* ZnMgSc₂Si₂ (Immm, orthorhombic): r2SCAN net magnetic moment μ 0.00 Bohr magnetons per atom
* Li₁₂O₇ (Pmmm, orthorhombic): r2SCAN net magnetic moment μ 0.00 Bohr magnetons per atom